According to DD-PBE0, a water molecule taken up intact or as two OH groups by amorphous InGaZnO4 formed by cooling at 270 kelvin per picosecond (at a site beside a void where it rests at charge 0 as two hydroxyls, with O bonded to Zn at 2.12 Å, In at 2.20 Å, In at 2.26 Å, and O bonded to Zn at 1.92 Å, In at 2.10 Å) (remark: a learned potential made the glass; not checked against measurements, and a related check on crystals missed; one site in one model; includes a lasting rearrangement of the glass) has an energy as two hydroxyls less that as the whole molecule of -1.01 eV.